Relaxed structures from a DFT study of a Si dangling bond (backed by three O) near the interface of SiO2 on Si0.5Ge0.5(001) strained to Si

They can include metastable forms and reference structures, such as a clean host or a free molecule. Learned potentials proposed many of the starting structures, and made any amorphous part.

A reaction's end (Ge44H8NO69Si89, net moment 1 μB), relaxed in r2SCAN:
211
Lattice="10.8886 0 0 0 10.8886 0 0.5626 0.159 30.5215" pbc="T T T"
O 2.861 8.178 0.085
O 8.381 2.679 0.226
Si 4.398 4.141 0.633
Si 1.701 7.102 0.584
Si 3.93 9.328 0.627
Si 1.336 1.276 0.722
Si 9.131 9.102 0.744
Si 7.287 1.566 0.773
Si 7.497 7.363 0.762
Si 9.428 3.796 0.861
Si 2.795 5.396 1.845
Ge 5.615 8.245 1.933
Si 8.297 5.503 1.996
Ge 0.135 8.239 1.951
Si 2.814 10.886 1.994
Ge 5.72 2.809 2.053
Si 8.275 10.82 2.098
Ge 0.094 2.642 2.176
Ge 4.199 6.771 3.291
Ge 4.216 1.394 3.358
Si 1.537 4.087 3.38
Ge 9.707 6.799 3.42
Si 1.49 9.558 3.416
Si 7.021 4.17 3.474
Si 6.882 9.558 3.472
Ge 9.605 1.267 3.554
Si 2.872 8.181 4.721
Si 2.885 2.776 4.773
Si 8.314 2.775 4.843
Ge 0.17 5.394 4.835
Ge 5.551 5.439 4.823
Si 8.304 8.204 4.772
Ge 0.142 10.808 4.913
Ge 5.534 10.896 4.86
Ge 1.551 1.385 6.208
Ge 6.966 1.397 6.237
Si 4.19 4.087 6.226
Si 9.662 4.066 6.245
Ge 1.572 6.817 6.197
Ge 6.981 6.831 6.208
Si 4.152 9.507 6.202
Si 9.606 9.485 6.257
Ge 0.158 2.745 7.646
Ge 5.581 2.777 7.638
Si 2.865 5.42 7.624
Si 8.298 5.405 7.598
Ge 0.148 8.172 7.618
Ge 5.576 8.217 7.613
Si 2.837 10.849 7.605
Si 8.286 10.862 7.624
Ge 9.631 1.349 9.044
Ge 4.178 1.357 8.995
Si 1.548 4.081 9.036
Si 6.987 4.095 9.038
Ge 4.202 6.81 9.039
Ge 9.645 6.768 9.009
Si 1.511 9.527 9.025
Si 6.95 9.548 9.034
Si 2.886 2.745 10.425
Si 8.305 2.757 10.448
Ge 5.603 5.415 10.448
Ge 11.031 5.382 10.431
Si 2.854 8.212 10.428
Si 8.3 8.172 10.372
Ge 5.551 10.889 10.426
Ge 11.022 10.839 10.454
Ge 1.563 1.353 11.831
Si 4.223 4.068 11.845
Ge 1.543 6.778 11.821
Ge 7.009 6.812 11.845
Si 9.596 9.479 11.798
Si 4.168 9.57 11.835
Ge 6.918 1.401 11.852
Si 9.663 4.065 11.861
Ge 11.072 2.728 13.239
Si 2.911 5.41 13.228
Ge 10.962 8.117 13.186
Ge 5.588 8.246 13.175
Si 8.223 10.803 13.154
Si 8.341 5.412 13.262
Si 2.864 10.885 13.3
Ge 5.563 2.792 13.35
Ge 9.61 1.246 14.482
Si 1.459 9.442 14.536
Si 1.596 4.075 14.628
Ge 4.268 6.85 14.599
Si 7.022 4.144 14.719
Ge 9.644 6.777 14.733
Si 6.914 9.539 14.65
Ge 4.173 1.392 14.802
Si 10.936 10.715 15.842
Si 8.374 2.655 15.943
Si 2.805 8.166 15.947
Ge 11.133 5.386 16.066
Ge 5.815 5.705 16.094
Si 8.269 8.235 16.054
Si 3.028 2.996 16.191
Ge 5.619 10.885 16.161
O 1.083 0.864 16.579
Si 10.081 3.609 17.215
Si 4.237 4.598 17.336
Si 3.979 9.598 17.344
Si 9.439 9.747 17.346
Si 7.322 1.159 17.4
Si 1.839 6.573 17.368
Si 0.809 2.01 17.688
O 2.304 2.656 17.688
Ge 6.943 7.181 17.743
O 3.076 5.631 17.902
O 8.418 10.923 17.91
H 3.071 10.543 18.055
O 5.018 3.966 18.629
H 9.667 3.989 18.58
O 6.819 1.997 18.718
O 1.124 7.198 18.701
O 10.003 8.96 18.686
Si 5.346 8.548 18.868
O 11.237 1.245 19.045
Si 6.337 3.401 19.358
O 7.559 4.473 19.406
Si 10.645 7.657 19.411
O 9.605 6.403 19.451
Si 8.015 6.032 19.609
O 5.943 9.841 19.731
O 4.778 7.526 20.045
Si 10.931 1.238 20.616
O 5.883 3.112 20.876
O 11.052 8.113 20.921
O 9.339 1.176 20.979
O 0.679 2.577 21.236
O 7.742 6.341 21.206
Si 5.641 10.412 21.213
O 0.704 10.767 21.225
O 4.653 0.799 21.293
O 3.283 2.994 21.487
Si 4.58 7.679 21.641
Si 4.741 2.36 21.716
Si 10.928 9.427 21.842
O 7.036 10.899 21.853
O 1.585 4.95 21.95
O 3.053 7.268 22.004
Si 8.598 0.247 22.09
Si 1.815 3.332 22.078
O 4.921 9.217 22.059
O 9.35 9.701 22.113
O 5.545 6.709 22.503
Si 7.046 6.133 22.649
Si 2.344 6.075 22.824
O 7.01 4.577 23.13
O 5.218 2.547 23.264
O 0.779 9.171 23.26
O 8.762 0.949 23.535
O 1.653 2.787 23.601
O 3.492 5.261 23.624
O 7.785 6.979 23.829
O 1.353 6.7 23.943
Si 6.228 3.521 24.083
H 2.01 3.322 24.319
Si 0.675 8.075 24.427
O 10.057 7.791 24.846
O 7.233 2.574 24.927
Si 8.122 1.224 24.98
O 5.366 4.376 25.162
Si 3.953 5.142 25.154
Si 8.602 7.221 25.198
O 7.205 10.828 25.429
H 2.493 0.346 25.484
O 1.449 8.695 25.712
O 2.768 4.257 25.835
O 4.077 6.614 25.813
H 3.928 10.519 25.891
O 9.367 1.451 25.989
O 8.74 5.818 26.002
O 7.925 8.353 26.154
O 5.419 8.916 26.225
N 3.019 10.82 26.257
Si 6.916 9.582 26.433
O 0.825 2.653 26.651
H 3.193 0.691 26.932
Si 4.6 7.671 26.917
Si 2.121 9.363 26.986
Si 10.193 2.243 27.126
Si 2.074 3.573 27.127
O 9.418 3.628 27.446
Si 9.021 5.204 27.479
O 3.289 8.423 27.556
O 3.197 2.584 27.766
O 5.338 4.17 27.891
O 6.962 10.182 27.933
O 5.478 6.853 27.991
O 1.119 10.03 28.012
O 1.669 4.735 28.144
O 10.261 6.044 28.129
O 5.402 1.432 28.194
O 7.657 5.358 28.323
O 10.362 1.197 28.351
Si 4.639 2.832 28.504
Si 6.074 5.454 28.6
Si 6.19 0.242 29.011
Si 0.61 5.547 29.075
Si 11.023 10.8 29.097
O 1.439 6.757 29.742
O 9.947 9.748 29.665
O 5.102 10.224 29.789
H 7.751 7.285 29.852
O 7.252 0.974 29.955
O 4.474 3.128 30.073
O 10.882 4.515 30.124
H 2.458 2.341 30.238
O 5.767 5.388 30.183
O 1.007 0.37 30.348

A reaction's end (Ge44H8NO69Si89, net moment 1 μB), relaxed in r2SCAN:
211
Lattice="10.8886 0 0 0 10.8886 0 0.5626 0.159 30.5215" pbc="T T T"
O 2.864 8.165 0.133
O 8.38 2.673 0.245
Si 4.391 4.16 0.625
Si 1.688 7.096 0.586
Si 3.936 9.326 0.622
Si 1.315 1.239 0.701
Si 9.137 9.109 0.737
Si 7.281 1.55 0.752
Si 9.449 3.788 0.832
Si 7.5 7.354 0.753
Si 2.796 5.405 1.866
Ge 5.621 8.235 1.937
Ge 5.717 2.807 2.037
Si 8.313 5.501 1.988
Ge 0.136 8.241 1.961
Si 2.811 10.882 1.999
Si 8.277 10.827 2.107
Ge 0.109 2.64 2.168
Ge 4.205 6.772 3.302
Ge 4.218 1.395 3.353
Si 1.533 4.09 3.392
Ge 9.712 6.797 3.423
Si 1.489 9.56 3.427
Ge 9.62 1.27 3.549
Si 7.019 4.165 3.464
Si 6.879 9.56 3.478
Si 2.876 8.182 4.739
Si 2.889 2.772 4.784
Si 8.321 2.77 4.847
Ge 0.171 5.403 4.847
Ge 5.556 5.44 4.825
Si 8.306 8.198 4.789
Ge 0.144 10.817 4.924
Ge 5.532 10.905 4.864
Ge 1.549 1.389 6.22
Ge 6.964 1.401 6.242
Si 4.196 4.09 6.232
Ge 1.569 6.823 6.21
Ge 6.974 6.83 6.217
Si 4.155 9.517 6.214
Si 9.663 4.072 6.252
Si 9.612 9.491 6.268
Si 2.871 5.429 7.638
Si 8.301 5.415 7.615
Ge 0.15 8.176 7.638
Ge 5.578 8.22 7.628
Si 2.84 10.86 7.623
Si 8.29 10.872 7.639
Ge 0.161 2.75 7.661
Ge 5.586 2.78 7.653
Ge 4.182 1.364 9.011
Ge 9.65 6.772 9.027
Si 1.511 9.535 9.043
Si 6.95 9.555 9.049
Ge 9.636 1.355 9.062
Si 1.549 4.088 9.05
Si 6.986 4.102 9.056
Ge 4.206 6.815 9.056
Si 2.889 2.752 10.443
Si 2.857 8.216 10.448
Si 8.302 8.177 10.391
Ge 5.553 10.899 10.444
Si 8.307 2.762 10.468
Ge 5.605 5.426 10.47
Ge 11.035 5.389 10.451
Ge 11.026 10.85 10.474
Ge 1.542 6.787 11.842
Si 9.598 9.487 11.815
Ge 1.563 1.365 11.852
Ge 6.916 1.41 11.871
Si 4.224 4.078 11.865
Si 9.665 4.073 11.881
Ge 7.01 6.823 11.866
Si 4.172 9.579 11.854
Ge 10.961 8.122 13.207
Ge 5.589 8.254 13.198
Si 8.221 10.812 13.171
Ge 11.071 2.734 13.263
Si 2.912 5.42 13.252
Si 8.345 5.423 13.284
Si 2.867 10.895 13.32
Ge 5.564 2.801 13.371
Ge 9.605 1.253 14.501
Ge 4.272 6.857 14.621
Si 1.461 9.448 14.552
Si 1.595 4.082 14.652
Si 7.024 4.153 14.74
Si 6.918 9.547 14.672
Ge 4.176 1.401 14.822
Ge 9.646 6.784 14.759
Si 10.938 10.725 15.858
Si 8.378 2.664 15.966
Si 2.807 8.173 15.964
Ge 11.132 5.389 16.093
Ge 5.821 5.715 16.116
Si 8.273 8.243 16.079
Si 3.027 3 16.216
Ge 5.621 10.893 16.18
O 1.088 0.894 16.559
Si 10.086 3.609 17.248
Si 7.321 1.171 17.423
Si 4.239 4.606 17.354
Si 1.836 6.585 17.392
Si 3.982 9.604 17.36
Si 9.447 9.758 17.371
Si 0.813 2 17.713
O 2.305 2.655 17.708
Ge 6.955 7.184 17.77
O 3.076 5.639 17.907
O 8.419 10.934 17.915
H 3.067 10.554 18.053
O 5.026 3.976 18.634
H 9.66 3.998 18.604
O 6.82 2.012 18.732
O 1.124 7.215 18.714
O 10.007 8.966 18.699
Si 5.351 8.553 18.884
O 11.235 1.185 19.033
Si 6.336 3.412 19.386
O 7.561 4.484 19.417
Si 10.652 7.674 19.448
O 9.611 6.418 19.469
Si 8.028 6.036 19.654
O 5.964 9.844 19.721
O 4.772 7.529 20.039
Si 10.948 1.229 20.621
O 5.868 3.129 20.891
O 11.064 8.138 20.942
O 9.358 1.174 20.985
O 0.695 2.607 21.144
O 7.76 6.336 21.242
Si 5.667 10.412 21.214
O 4.683 0.8 21.26
O 0.728 10.776 21.256
O 3.278 2.969 21.517
Si 4.58 7.678 21.645
Si 4.739 2.349 21.736
O 7.065 10.893 21.84
O 1.616 4.978 21.867
Si 10.959 9.437 21.9
Si 1.796 3.359 22.047
O 3.053 7.286 22.001
O 4.95 9.211 22.047
Si 8.62 0.257 22.113
O 9.379 9.717 22.152
O 5.536 6.684 22.476
Si 7.032 6.117 22.681
Si 2.343 6.076 22.808
O 7.005 4.556 23.137
H 2.824 0.356 23.281
O 5.235 2.518 23.272
O 0.81 9.155 23.299
O 8.756 0.984 23.542
O 1.506 2.854 23.551
O 3.488 5.245 23.598
O 1.341 6.673 23.917
O 7.72 6.968 23.876
Si 6.226 3.503 24.102
H 1.966 3.245 24.301
Si 0.682 8.043 24.465
O 10.034 7.736 24.765
Si 8.115 1.216 24.999
O 7.228 2.57 24.958
Si 3.936 5.131 25.137
O 5.351 4.363 25.159
Si 8.595 7.216 25.215
H 3.283 10.78 25.328
O 7.212 10.807 25.413
O 2.76 4.226 25.804
O 4.064 6.586 25.807
O 1.392 8.556 25.801
O 9.346 1.442 26.021
O 8.727 5.808 26.024
O 7.975 8.369 26.181
O 5.457 8.834 26.185
N 2.787 10.824 26.205
Si 6.898 9.559 26.412
O 0.774 2.724 26.664
H 3.077 0.727 26.757
Si 4.556 7.678 26.903
Si 2.15 9.443 26.923
Si 10.182 2.237 27.145
Si 2.055 3.592 27.11
O 9.369 3.604 27.501
Si 8.99 5.186 27.498
O 3.268 8.406 27.548
O 3.154 2.633 27.819
O 5.317 4.178 27.915
O 6.922 10.185 27.914
O 5.437 6.857 28.002
O 1.675 4.797 28.104
O 1.136 9.923 28.098
O 5.397 1.472 28.247
O 10.216 6.032 28.175
O 10.395 1.179 28.361
O 7.63 5.368 28.35
Si 4.599 2.85 28.519
Si 6.043 5.476 28.594
Si 6.172 0.245 28.989
Si 0.606 5.547 29.054
Si 11.044 10.753 29.074
O 9.914 9.749 29.679
O 1.407 6.746 29.784
H 7.758 7.288 29.844
O 5.108 10.232 29.816
O 7.261 0.931 29.96
O 4.432 3.153 30.101
O 10.926 4.479 30.114
H 2.445 2.281 30.206
O 5.755 5.409 30.197
O 0.947 0.327 30.404

A reaction's end (Ge44H8NO69Si89, net moment 1 μB), relaxed in r2SCAN:
211
Lattice="10.8886 0 0 0 10.8886 0 0.5626 0.159 30.5215" pbc="T T T"
Si 1.768 0.99 0.089
O 2.899 8.169 0.139
O 8.432 2.67 0.25
Si 4.378 4.14 0.622
Si 1.715 7.099 0.578
Si 7.32 1.553 0.738
Si 9.144 9.099 0.721
Si 3.995 9.304 0.654
Si 9.516 3.764 0.839
Si 7.522 7.331 0.76
Si 2.805 5.403 1.87
Ge 0.151 8.245 1.941
Si 2.823 0.025 1.971
Ge 5.744 2.808 2.015
Si 8.357 5.483 1.996
Ge 5.655 8.199 1.974
Si 8.293 10.819 2.097
Ge 0.14 2.65 2.238
Ge 4.238 1.408 3.335
Ge 4.215 6.756 3.317
Si 1.555 4.109 3.419
Ge 9.736 6.806 3.422
Si 1.495 9.583 3.394
Si 7.041 4.159 3.457
Si 6.903 9.559 3.486
Ge 9.634 1.25 3.551
Si 2.886 8.2 4.721
Si 2.918 2.78 4.789
Si 8.336 2.768 4.847
Ge 5.579 5.429 4.83
Si 8.332 8.202 4.796
Ge 0.187 5.424 4.867
Ge 0.161 10.81 4.929
Ge 5.543 10.911 4.856
Ge 1.57 1.391 6.214
Ge 6.976 1.4 6.244
Si 4.22 4.088 6.244
Ge 1.591 6.846 6.216
Ge 6.995 6.828 6.215
Si 4.17 9.521 6.206
Si 9.68 4.073 6.25
Si 9.633 9.489 6.279
Si 2.89 5.438 7.637
Si 8.317 5.412 7.617
Ge 5.593 8.22 7.622
Si 2.856 10.861 7.622
Si 8.305 10.873 7.641
Ge 0.179 2.749 7.658
Ge 5.604 2.777 7.664
Ge 0.168 8.181 7.654
Ge 4.196 1.361 9.016
Si 1.566 4.091 9.047
Ge 9.667 6.769 9.031
Si 6.964 9.553 9.047
Ge 9.653 1.357 9.061
Si 7.003 4.102 9.062
Ge 4.225 6.819 9.057
Si 1.531 9.541 9.052
Si 2.903 2.753 10.443
Si 8.315 8.174 10.391
Ge 5.568 10.894 10.446
Si 8.325 2.761 10.472
Ge 5.621 5.427 10.472
Ge 11.051 5.385 10.453
Si 2.874 8.216 10.452
Ge 11.041 10.853 10.479
Ge 1.558 6.784 11.843
Si 9.612 9.485 11.814
Ge 1.578 1.368 11.855
Ge 6.931 1.407 11.871
Si 4.238 4.078 11.865
Si 9.682 4.07 11.886
Ge 7.025 6.821 11.87
Si 4.188 9.576 11.859
Ge 10.973 8.118 13.207
Ge 5.603 8.249 13.203
Si 8.235 10.807 13.171
Ge 11.087 2.732 13.27
Si 2.925 5.416 13.255
Si 8.359 5.42 13.287
Si 2.881 10.894 13.322
Ge 5.579 2.799 13.369
Ge 9.62 1.247 14.502
Ge 4.285 6.852 14.625
Si 1.472 9.445 14.551
Si 1.609 4.08 14.659
Si 7.038 4.149 14.742
Si 6.935 9.541 14.674
Ge 4.19 1.401 14.821
Ge 9.66 6.78 14.764
Si 10.95 10.719 15.861
Si 8.393 2.659 15.965
Si 2.814 8.168 15.964
Ge 11.144 5.384 16.101
Ge 5.833 5.708 16.119
Si 8.286 8.237 16.085
Si 3.04 2.996 16.223
Ge 5.636 10.892 16.174
O 1.1 0.891 16.558
Si 10.098 3.601 17.254
Si 3.992 9.607 17.346
Si 7.335 1.166 17.419
Si 4.25 4.603 17.361
Si 1.845 6.583 17.4
Si 9.46 9.751 17.378
Si 0.826 1.99 17.718
O 2.318 2.647 17.713
Ge 6.964 7.176 17.774
O 3.085 5.637 17.912
O 8.431 10.929 17.916
H 3.081 10.556 18.046
O 5.035 3.977 18.644
H 9.664 3.991 18.608
O 6.83 2.009 18.724
O 1.131 7.209 18.724
O 10.016 8.962 18.71
Si 5.349 8.546 18.869
O 0.368 1.166 19.036
Si 6.343 3.401 19.39
O 7.566 4.476 19.438
O 9.616 6.412 19.477
Si 10.659 7.667 19.459
Si 8.033 6.029 19.664
O 5.956 9.83 19.72
O 4.744 7.521 20.008
Si 10.948 1.199 20.619
O 5.872 3.089 20.889
O 9.353 1.131 20.959
O 11.064 8.124 20.957
O 0.676 2.576 21.165
Si 5.66 10.383 21.218
O 4.673 0.768 21.284
O 7.766 6.335 21.254
O 0.734 10.756 21.269
O 3.271 2.942 21.474
Si 4.554 7.653 21.615
Si 4.729 2.325 21.728
O 7.063 10.851 21.841
O 1.605 4.942 21.857
Si 10.967 9.421 21.921
Si 1.8 3.326 22.038
O 3.026 7.263 21.97
O 4.941 9.175 22.039
Si 8.616 0.236 22.105
O 9.389 9.704 22.18
O 5.504 6.637 22.425
Si 7.001 6.096 22.67
Si 2.328 6.053 22.785
O 6.984 4.532 23.117
O 5.198 2.514 23.27
O 0.825 9.138 23.321
O 8.743 1.002 23.514
O 1.568 2.817 23.554
O 3.482 5.235 23.575
O 1.325 6.637 23.896
O 7.628 6.945 23.899
Si 6.197 3.495 24.093
H 1.979 3.291 24.286
Si 0.646 7.993 24.452
O 9.978 7.692 24.643
O 7.198 2.562 24.948
Si 8.104 1.223 24.974
Si 3.921 5.134 25.117
O 5.336 4.367 25.152
Si 8.566 7.202 25.192
O 7.218 10.802 25.387
H 3.686 10.585 25.581
H 2.289 0.581 25.741
O 2.736 4.235 25.777
O 4.055 6.598 25.774
O 1.271 8.437 25.852
O 9.342 1.472 25.98
O 8.734 5.816 26.028
N 2.848 10.721 26.123
O 7.991 8.372 26.165
O 5.468 8.838 26.184
Si 6.916 9.562 26.4
O 0.777 2.693 26.654
Si 4.554 7.675 26.88
Si 2.105 9.401 26.866
Si 10.164 2.249 27.127
Si 2.046 3.598 27.093
O 9.379 3.626 27.494
Si 8.983 5.204 27.508
O 3.266 8.431 27.499
O 3.143 2.67 27.813
O 5.325 4.139 27.926
O 6.958 10.197 27.893
O 5.406 6.832 27.983
O 1.048 9.948 27.97
O 1.632 4.821 28.051
O 10.189 6.052 28.215
O 10.326 1.176 28.333
O 5.4 1.448 28.273
O 7.613 5.374 28.343
Si 4.581 2.818 28.523
Si 6.024 5.456 28.586
Si 6.217 0.238 28.993
Si 10.998 10.746 29.015
Si 0.609 5.564 29.05
H 3.221 0.746 29.498
O 9.899 9.735 29.659
O 1.442 6.754 29.766
O 7.319 0.955 29.928
H 7.75 7.266 29.858
O 5.244 10.166 29.862
O 4.391 3.125 30.112
O 10.973 4.488 30.125
O 5.727 5.394 30.186
O 0.933 0.338 30.322
H 2.062 2.592 30.488

A reaction's end (Ge44H8NO69Si89, net moment 1 μB), relaxed in r2SCAN:
211
Lattice="10.8886 0 0 0 10.8886 0 0.5626 0.159 30.5215" pbc="T T T"
O 2.861 8.178 0.085
O 8.38 2.681 0.226
Si 4.398 4.141 0.633
Si 1.7 7.103 0.585
Si 3.93 9.329 0.627
Si 1.336 1.278 0.724
Si 9.131 9.104 0.746
Si 7.287 1.567 0.773
Si 7.497 7.364 0.763
Si 9.427 3.797 0.861
Si 2.795 5.397 1.845
Ge 5.615 8.246 1.933
Si 8.297 5.504 1.996
Ge 0.135 8.24 1.952
Si 2.814 10.887 1.995
Ge 5.72 2.811 2.054
Si 8.275 10.822 2.099
Ge 0.092 2.643 2.176
Ge 4.198 6.772 3.291
Ge 4.215 1.395 3.358
Si 1.536 4.088 3.38
Ge 9.707 6.8 3.42
Si 1.49 9.559 3.416
Si 7.021 4.171 3.474
Si 6.882 9.559 3.472
Ge 9.604 1.268 3.555
Si 2.872 8.182 4.721
Si 2.885 2.777 4.773
Si 8.314 2.777 4.844
Ge 0.17 5.395 4.835
Ge 5.551 5.441 4.823
Si 8.304 8.205 4.773
Ge 0.142 10.81 4.914
Ge 5.534 10.897 4.86
Ge 1.551 1.387 6.208
Ge 6.966 1.398 6.237
Si 4.19 4.088 6.226
Si 9.663 4.067 6.246
Ge 1.572 6.818 6.197
Ge 6.981 6.832 6.208
Si 4.152 9.508 6.203
Si 9.606 9.486 6.257
Ge 0.159 2.746 7.647
Ge 5.582 2.778 7.638
Si 2.865 5.422 7.624
Si 8.298 5.406 7.598
Ge 0.148 8.173 7.618
Ge 5.576 8.218 7.614
Si 2.838 10.851 7.606
Si 8.286 10.863 7.624
Ge 9.631 1.35 9.044
Ge 4.178 1.358 8.995
Si 1.548 4.082 9.036
Si 6.987 4.096 9.038
Ge 4.202 6.811 9.039
Ge 9.645 6.769 9.009
Si 1.511 9.528 9.025
Si 6.95 9.549 9.035
Si 2.887 2.746 10.425
Si 8.306 2.758 10.448
Ge 5.603 5.417 10.448
Ge 11.031 5.383 10.431
Si 2.855 8.213 10.428
Si 8.3 8.173 10.373
Ge 5.551 10.89 10.426
Ge 11.023 10.84 10.454
Ge 1.563 1.355 11.831
Si 4.223 4.07 11.845
Ge 1.543 6.779 11.821
Ge 7.009 6.813 11.845
Si 9.597 9.48 11.798
Si 4.169 9.572 11.834
Ge 6.919 1.401 11.852
Si 9.664 4.066 11.861
Ge 11.072 2.729 13.239
Si 2.911 5.411 13.228
Ge 10.963 8.118 13.186
Ge 5.588 8.247 13.175
Si 8.223 10.804 13.154
Ge 5.563 2.793 13.35
Si 8.341 5.413 13.262
Si 2.865 10.886 13.3
Ge 9.61 1.247 14.483
Si 1.46 9.443 14.536
Si 1.596 4.076 14.628
Ge 4.268 6.851 14.598
Si 7.023 4.145 14.719
Ge 9.644 6.778 14.733
Si 6.915 9.54 14.65
Ge 4.173 1.394 14.801
Si 10.936 10.716 15.843
Si 8.374 2.655 15.943
Si 2.805 8.167 15.946
Ge 11.133 5.387 16.065
Ge 5.815 5.705 16.093
Si 8.269 8.235 16.054
Si 3.028 2.997 16.191
Ge 5.62 10.886 16.16
O 1.083 0.864 16.581
Si 10.081 3.61 17.215
Si 4.237 4.599 17.335
Si 3.979 9.599 17.343
Si 9.438 9.747 17.346
Si 7.322 1.16 17.4
Si 1.839 6.574 17.368
Si 0.808 2.011 17.688
O 2.303 2.657 17.688
Ge 6.943 7.181 17.743
O 3.076 5.632 17.901
O 8.418 10.924 17.91
H 3.072 10.544 18.055
O 5.018 3.967 18.627
H 9.667 3.991 18.58
O 6.819 1.998 18.718
O 1.124 7.198 18.701
O 10.003 8.959 18.686
Si 5.345 8.547 18.867
O 11.237 1.248 19.047
Si 6.336 3.401 19.357
O 7.558 4.473 19.407
Si 10.645 7.656 19.411
O 9.604 6.403 19.451
Si 8.015 6.032 19.609
O 5.942 9.84 19.731
O 4.774 7.525 20.042
Si 10.929 1.236 20.616
O 5.88 3.112 20.875
O 11.05 8.111 20.921
O 9.336 1.172 20.978
O 0.674 2.574 21.242
O 7.743 6.342 21.207
Si 5.639 10.41 21.213
O 0.703 10.764 21.224
O 4.652 0.798 21.293
O 3.28 2.991 21.487
Si 4.577 7.677 21.639
Si 4.739 2.359 21.715
Si 10.927 9.425 21.842
O 7.034 10.894 21.855
O 1.582 4.946 21.953
O 3.05 7.266 22.002
Si 8.596 0.245 22.09
Si 1.813 3.328 22.081
O 4.917 9.214 22.058
O 9.35 9.699 22.116
O 5.542 6.707 22.498
Si 7.043 6.132 22.649
Si 2.342 6.073 22.825
O 7.008 4.576 23.129
O 5.216 2.546 23.264
O 0.781 9.17 23.259
O 8.76 0.949 23.534
O 1.655 2.784 23.605
O 3.491 5.26 23.624
O 7.778 6.978 23.831
O 1.352 6.699 23.944
Si 6.226 3.52 24.082
H 2.01 3.322 24.322
Si 0.673 8.073 24.425
O 10.053 7.79 24.84
O 7.232 2.575 24.926
Si 8.122 1.224 24.979
O 5.364 4.374 25.162
Si 3.952 5.142 25.153
Si 8.599 7.221 25.198
O 7.205 10.829 25.43
H 2.492 0.342 25.479
O 1.443 8.692 25.714
O 2.766 4.26 25.836
O 4.079 6.614 25.812
H 3.926 10.515 25.892
O 9.368 1.454 25.986
O 8.739 5.819 26.002
O 7.925 8.353 26.155
O 5.418 8.917 26.226
N 3.016 10.817 26.253
Si 6.916 9.583 26.434
O 0.824 2.655 26.652
H 3.188 0.688 26.928
Si 4.599 7.672 26.917
Si 2.118 9.361 26.985
Si 10.191 2.245 27.125
Si 2.073 3.575 27.128
O 9.416 3.629 27.446
Si 9.02 5.206 27.48
O 3.287 8.422 27.555
O 3.197 2.585 27.766
O 5.339 4.171 27.891
O 6.962 10.182 27.935
O 5.477 6.854 27.992
O 1.118 10.03 28.011
O 1.669 4.736 28.146
O 10.26 6.045 28.129
O 5.402 1.433 28.192
O 10.359 1.196 28.349
O 7.656 5.36 28.324
Si 4.639 2.832 28.503
Si 6.074 5.456 28.6
Si 6.189 0.243 29.011
Si 0.609 5.549 29.076
Si 11.023 10.802 29.096
O 1.438 6.759 29.743
O 9.949 9.749 29.666
O 5.101 10.226 29.789
H 7.752 7.287 29.852
O 7.25 0.976 29.956
O 4.476 3.127 30.073
O 10.881 4.517 30.125
H 2.461 2.347 30.243
O 5.766 5.389 30.183
O 1.01 0.375 30.343
